First-principles data

Sn2CdTeS2 (space group Cmcm); DFT-PBEsol (remark: doubtful: the cell and its end members may not have kept one structure); alloy formation enthalpy from the I4/mmm parent compounds Sn2CdS3 and Sn2CdTe3: 63.67 meV atom⁻¹